- non-crystalline SiO2 with 4.1 surface OH groups per square nanometer, reaction O-[C8H11O2Si]* + MoO2Cl2 → O-MoOCl2(O[C8H11O2Si])* at a full inhibitor layer of trimethoxy(phenyl)silane (bound by SiPh(OMe)3 + H* → SiC8H11O2* + CH4O; 2.1 per nm²), less one molecule per cell,, 1.45 nm² cell, gas at 10 Pa: transition-state theory on r2SCAN+rVV10 (remark: not checked against measurements; one patch of a glass that a learned potential made; the product can fall back, so it assumes a further step that takes 1 s; the reference layer relaxed to a lower form; the slab has a lower form; with estimated vibrations) base-10 logarithm of the per-site net rate in s⁻¹ at 250 °C, assuming no competing reactions -11.7, base-10 logarithm of the per-site net rate in s⁻¹ at 400 °C, assuming no competing reactions -12.2, base-10 logarithm of the per-site net rate in s⁻¹ at 550 °C, assuming no competing reactions -12.5
- bare (0001) face of ruthenium, reaction Hf(NMe2)4 → Hf(NMe2)3* + NMe2* (Hf(NMe2)4 = tetrakis(dimethylamido)hafnium) at a full inhibitor layer of ethanol (bound by EtOH → C2H5O* + ½ H2; 5.7 per nm²), less one molecule per cell,, 1.57 nm² cell, gas at 10 Pa: transition-state theory on optB88-vdW//r2SCAN+rVV10 (remark: not checked against measurements; a product has no bond to the surface, and might desorb; an unconfirmed saddle; the inhibitors move aside, over an unknown barrier; the product can fall back, so it assumes a further step that takes 1 s; with estimated vibrations) base-10 logarithm of the per-site net rate in s⁻¹ at 150 °C, assuming no competing reactions -13.1, base-10 logarithm of the per-site net rate in s⁻¹ at 250 °C, assuming no competing reactions -11.9, base-10 logarithm of the per-site net rate in s⁻¹ at 350 °C, assuming no competing reactions -12.2
- amorphous HfO2 with 6.7 OH per nm², reaction [C4H10O3P]H* + Ru(EtCp)2 → [C4H10O3P]Ru(EtCp)* + EtCpH (Ru(EtCp)2 = bis(ethylcyclopentadienyl)ruthenium) at a full inhibitor layer of butylphosphonic acid (bound by BuPO3H2 + OH* → PC4H10O3* + H2O; 3.3 per nm²), 1.19 nm² cell, gas at 10 Pa: transition-state theory on HSE06-D3(BJ)//r2SCAN+rVV10 (remark: not checked against measurements; from a constrained structure, not a true saddle; one patch of a glass that a learned potential made; with estimated vibrations) base-10 logarithm of the per-site net rate in s⁻¹ at 150 °C, assuming no competing reactions -28.1, base-10 logarithm of the per-site net rate in s⁻¹ at 250 °C, assuming no competing reactions -23.1, base-10 logarithm of the per-site net rate in s⁻¹ at 350 °C, assuming no competing reactions -19.7
- non-crystalline Al2O3 with 7.2 surface OH groups per square nanometer, reaction C4H12NOSi* + H* → C4H13NOSi at a full inhibitor layer of bis(dimethylamino)dimethylsilane (bound by SiMe2(NMe2)2 + H* → SiC4H12N* + C2H7N; 1.8 per nm²), 1.11 nm² cell: transition-state theory on HSE06-D3(BJ)//r2SCAN+rVV10 (remark: r2SCAN+rVV10 missed its lab check on layers' densities and losses; one patch of a glass that a learned potential made; the slab has a lower form) base-10 logarithm of the per-site net rate in s⁻¹ at 150 °C, assuming no competing reactions -1.5, base-10 logarithm of the per-site net rate in s⁻¹ at 250 °C, assuming no competing reactions 2.5, base-10 logarithm of the per-site net rate in s⁻¹ at 350 °C, assuming no competing reactions 5.2, base-10 logarithm of the per-site net rate in s⁻¹ at 450 °C, assuming no competing reactions 7.1
- non-crystalline Si3N4 with 4.3 surface NH2 and 4.3 surface NH per square nanometer, reaction N-H* + HfCp(NMe2)3 → N-Hf(C5H5)(NMe2)2* + HNMe2 (HfCp(NMe2)3 = (cyclopentadienyl)tris(dimethylamido)hafnium) at a full inhibitor layer of hexafluoroacetylacetone (enol) (bound by Hhfac + NH2* → C5HO2F6* + NH3; 1.7 per nm²), less one molecule per cell,, 1.16 nm² cell, gas at 10 Pa: transition-state theory on rev-vdW-DF2//r2SCAN+rVV10 (remark: not checked against measurements; its edge-sharing tetrahedra may be unusually reactive; one patch of a glass that a learned potential made; the slab has a lower form; with estimated vibrations) base-10 logarithm of the per-site net rate in s⁻¹ at 150 °C, assuming no competing reactions -1.1, base-10 logarithm of the per-site net rate in s⁻¹ at 250 °C, assuming no competing reactions -1.7, base-10 logarithm of the per-site net rate in s⁻¹ at 350 °C, assuming no competing reactions -2.1
- clean (100)-oriented TiN surface, reaction WF6 → WF5* + F*, 1.16 nm² cell, gas at 10 Pa: transition-state theory on r2SCAN+rVV10 (remark: this method missed its lab check on sticking probabilities; the path was followed in a higher electronic state) base-10 logarithm of the per-site net rate in s⁻¹ at 150 °C, assuming no competing reactions 4.2, base-10 logarithm of the per-site net rate in s⁻¹ at 250 °C, assuming no competing reactions 4.1, base-10 logarithm of the per-site net rate in s⁻¹ at 350 °C, assuming no competing reactions 4.1, base-10 logarithm of the per-site net rate in s⁻¹ at 450 °C, assuming no competing reactions 4.1